At the r2SCAN level, tetragonal AgCuCdSiS4 (space group I-4) shows a Fröhlich polaron binding energy E_p (hole) of 33 meV and a binding energy E_b of the Frohlich electron polaron of 16 meV.
According to r2SCAN, SrZnAsO (space group P-3m1) has a Fröhlich polaron binding energy E_p (hole) of 44 meV and a binding energy E_b of the Frohlich electron polaron of 25 meV.
At the r2SCAN level, tetragonal InAlSb2 (space group I-42d) shows a Fröhlich polaron binding energy E_p (hole) of 4 meV and a binding energy E_b of the Frohlich electron polaron of 2 meV.
According to r2SCAN, pseudowollastonite-type strontium metasilicate has a Fröhlich polaron binding energy E_p (hole) of 733 meV and a binding energy E_b of the Frohlich electron polaron of 148 meV.
According to r2SCAN, tetragonal Zr3GeO8 (space group I-42m) has a Fröhlich polaron binding energy E_p (hole) of 255 meV and a binding energy E_b of the Frohlich electron polaron of 206 meV.
According to r2SCAN, α-silver gallate has a Fröhlich polaron binding energy E_p (hole) of 94 meV and a binding energy E_b of the Frohlich electron polaron of 48 meV.
According to r2SCAN, enargite-type copper selenophosphate has a Fröhlich polaron binding energy E_p (hole) of 3 meV and a binding energy E_b of the Frohlich electron polaron of 1 meV.
At the r2SCAN level, monoclinic Ag2CdSiTeS3 (space group Cm) shows a Fröhlich polaron binding energy E_p (hole) of 30 meV and a binding energy E_b of the Frohlich electron polaron of 14 meV.
According to r2SCAN, tetragonal Al2SbAs (space group P-4m2) has a Fröhlich polaron binding energy E_p (hole) of 8 meV and a binding energy E_b of the Frohlich electron polaron of 6 meV.
According to r2SCAN, monoclinic AuGeAs (space group C2) has a Fröhlich polaron binding energy E_p (hole) of 1 meV and a binding energy E_b of the Frohlich electron polaron of 1 meV.
At the r2SCAN level, orthorhombic Zn3BeO4 (space group Pmn21) shows a Fröhlich polaron binding energy E_p (hole) of 208 meV and a binding energy E_b of the Frohlich electron polaron of 82 meV.
At the r2SCAN level, tetragonal SrCaSb (space group I4/mmm) shows a Fröhlich polaron binding energy E_p (hole) of 20 meV and a binding energy E_b of the Frohlich electron polaron of 9 meV.
According to r2SCAN, stannite Cu2ZnSiTe4 (space group I-42m) has a Fröhlich polaron binding energy E_p (hole) of 4 meV and a binding energy E_b of the Frohlich electron polaron of 3 meV.
According to r2SCAN, monoclinic BaPd2S4 (space group P21/m) has a Fröhlich polaron binding energy E_p (hole) of 24 meV and a binding energy E_b of the Frohlich electron polaron of 20 meV.
According to r2SCAN, 3R-MoS2 (space group R3m) has a Fröhlich polaron binding energy E_p (hole) of 0.4 meV and a binding energy E_b of the Frohlich electron polaron of 0.4 meV.
At the r2SCAN level, orthorhombic Sr2MgSb2 (space group Cmc21) shows a Fröhlich polaron binding energy E_p (hole) of 20 meV and a binding energy E_b of the Frohlich electron polaron of 16 meV.
According to r2SCAN, cubic Ba2AlSbO6 (space group Fm-3m) has a Fröhlich polaron binding energy E_p (hole) of 235 meV and a binding energy E_b of the Frohlich electron polaron of 95 meV.
At the r2SCAN level, chalcopyrite-type BeSiP2 shows a Fröhlich polaron binding energy E_p (hole) of 10 meV and a binding energy E_b of the Frohlich electron polaron of 8 meV.
According to r2SCAN, half-Heusler TiRhBi has a Fröhlich polaron binding energy E_p (hole) of 10 meV and a binding energy E_b of the Frohlich electron polaron of 9 meV.
According to r2SCAN, orthorhombic Ca5Al2Sb6 (space group Pbam) has a Fröhlich polaron binding energy E_p (hole) of 13 meV and a binding energy E_b of the Frohlich electron polaron of 11 meV.
According to r2SCAN, wurtzite gallium(III) arsenide (space group P63mc) has a Fröhlich polaron binding energy E_p (hole) of 6 meV and a binding energy E_b of the Frohlich electron polaron of 2 meV.
At the r2SCAN level, cristobalite-type BPO4 (space group I-4) shows a Fröhlich polaron binding energy E_p (hole) of 530 meV and a binding energy E_b of the Frohlich electron polaron of 192 meV.
According to r2SCAN, zincblende aluminium phosphide (space group F-43m) has a Fröhlich polaron binding energy E_p (hole) of 25 meV and a binding energy E_b of the Frohlich electron polaron of 17 meV.
At the r2SCAN level, tetragonal TiSnO4 (space group I41md) shows a Fröhlich polaron binding energy E_p (hole) of 231 meV and a binding energy E_b of the Frohlich electron polaron of 191 meV.